Simulation summary

r2SCAN+rVV10 predicts that a gain peak (mostly the wag of CH2 bonded to C and Si) in the infrared difference spectrum (after less before, reacting groups only, field normal to the surface, 20 cm-1 line width) of the step O-H* + Si(nPr)Cl3 → O-Si(nPr)Cl2* + HCl on amorphous SiO2 with 4.1 OH per nm² (1.5 nm² cell) (remark: such values missed their lab check in r2SCAN+rVV10; one small patch, and a learned potential made the glass; the product may have lower forms) has a harmonic frequency of 1223 cm-1.